First-principles data

Formula & Space group & Case & Method & Remark & Result \\
\hline
dissociative electron ionisation of an isolated Se(SiH3)Cl molecule giving neutral Se(SiH3), Cl⁺ and 2 outgoing electrons & - & - & B2GP-PLYP-D3(BJ)//ωB97X-D3(BJ) & not checked against measurements & thermochemical reaction threshold ΔE(0 K) 15.36 eV \\
Al3Sc (scandium trialuminide) & Pm-3m, No. 221 & Al-site Cu & RPBE + defect scattering theory & not checked against measurements & residual resistivity per atomic percent in the dilute limit 3.81 μΩ cm per at.% \\
ScAl7N8 & Cm & interstitial Ti, an ordered alloy & r2SCAN & the spin is unsure; a lower state may be missing & number of unpaired electrons per defect of charge +4 0.0; number of unpaired electrons per defect of charge +3 1; number of unpaired electrons per defect of charge +2 2; number of unpaired electrons per defect of charge +1 3; number of unpaired electrons per defect of charge -1 1; number of unpaired electrons per defect of charge -3 1 \\
amorphous phase of AlN & - & reaction Al-N + HF → Al-F + H-N of one molecule with one Al-N bond, for a single typical 1.9 Å bond, target Al 4-fold coordinated by N, leaving N 4-fold by Al at 112°, 116° and 121° to the bond & r²SCAN+rVV10 & a learned potential made the glass; other bonds change too; the molecule falls apart with no barrier; the attacked bond doesn't fully break & ZPVE contribution to the reaction energy ΔEr (w.r.t. the gas-phase reactant and guest-free glass) 0.08 eV \\
methyl-functionalized amorphous SiO2 (model of SiOCH) with 2.8 Si-CH3/nm² and 1.4 OH/nm² & - & reaction O-H* + BCl3 → O-BCl2* + HCl, cell footprint 1.45 nm², gas pressure set to 10 Pa & transition-state theory on r²SCAN+rVV10 & this method missed its lab check on sticking probabilities; one patch of a glass that a learned potential made; the slab may have a lower form & Arrhenius activation energy of the surface reaction starting from the adsorbed state at 250 °C 0.47 eV; base-10 logarithm of the Arrhenius A factor for reaction from the adsorbed precursor state in s⁻¹ at 250 °C 13.0; log10 of the first-order rate constant for reaction of the adsorbed species, in s⁻¹, at 250 °C 8.5; lg(k_rev/s⁻¹), T = 250 °C 2.8; log10 of the reaction probability per surface collision at 250 °C -5.1 \\
aqueous-phase reaction between NH3 and SiH2(SiH3)2 forming SiH2(NH2)(SiH3) and SiH4 & - & purely implicit solvation in pure water, undissociated molecules at 1 M & LC-ωPBE-D3(BJ)/SMD//B3LYP-D4 & checked against only a few measurements & reaction Gibbs energy ΔrG at 25 °C -22.4 kJ mol⁻¹ \\
low-density amorphous InGaZnO4 (4.75 g/cm³) & - & O atom (bonded to 3 In and 1 Zn; 2.79 Å from the defect) at interstitial H (charge -1; as H on metal; nearest metals Ga at 1.7 Å, In at 2.0 Å, In at 2.4 Å, In at 3.2 Å and Ga at 3.4 Å) & HSE06 on r²SCAN geometries & such values missed their lab check; a learned potential made the glass; usually not the lowest form at this charge & electric quadrupole coupling constant C_Q of the O-17 nucleus 1.42 MHz \\
Cu (copper) & Fm-3m, No. 225 & atomic sulfur adsorbed on the (100) surface, unreconstructed, with the step along [011], on the vicinal (9 -1 1) surface with terraces 11.4 Å wide, one S per 7.6 Å of step, with S at the step, bonded to 2 Cu of the step's foot, 2 Cu of the terrace and 1 Cu of the step's edge & PBEsol & - & z − z(unrelaxed step edge) -0.30 Å; in-plane offset Δx from the unrelaxed step edge in the step-down direction 2.52 Å; d_min(S-Cu) 2.30 Å \\
hydroxylated monoclinic ZrO2(-111) surface bearing 4.5 bridging OH/nm², after 1.5 OH/nm² were substituted by Br & - & in-plane supercell area: 1.33 nm2 & r²SCAN+rVV10 & - & HOMO level of the slab's upper half relative to vacuum -6.86 eV; lowest unoccupied state in the upper half of the slab, referenced to the vacuum level -2.87 eV \\
bare Mo(110) & - & full inhibitor layer of phenol (bound by phenol → C6H5O* + ½ H2), 1.54 nm² cell, 2.6 molecules per nm² & rev-vdW-DF2//r²SCAN+rVV10 & r2SCAN+rVV10 missed its lab check on layers' densities and losses & mean energy of reaction per molecule -3.10 eV; reaction energy for returning the most weakly bound molecule to the layer -2.71 eV \\
gas-phase ion-pair formation e⁻ + HfCp2(OH) → HfCp2⁺ + OH⁻ + e⁻ & - & - & r²SCAN-D4//ωB97X-D3(BJ) & not checked against measurements & thermochemical reaction threshold ΔE(0 K) 9.21 eV \\
aqueous cleavage of the Si-Cl bond of Si(OSiH3)3-Cl (a cluster model of SiO2 with leftover Cl) by water (helped by HF) & - & with 3 extra explicit water molecules and 1 M etchant, via an associative route & PBE0-D3(BJ)/SMD//B3LYP-D4 & this method missed its lab check; the change with temperature is unreliable & log10 of the pseudo-first-order Eyring rate constant per bond in s⁻¹ at 80 °C and 1 mol/L etchant 1.9 \\